First-principles data

Al4PAs3 (space group R3m) by DFT (LDA) => CBM effective mass 0.36 m₀
NaNbS2 (space group P63/mmc), -0.5% uniaxial strain along [0001] by DFT (PBEsol) => CBM effective mass 0.55 m₀
magnesium orthogermanate (Mg2GeO4) (space group Fd-3m), ε_biax = +1.5% in the (001) plane by AM05 => CBM effective mass 0.31 m₀
ZrSiC2 (space group P3m1) by DFT (r2SCAN) (remark: doubtful) => CBM effective mass 0.26 m₀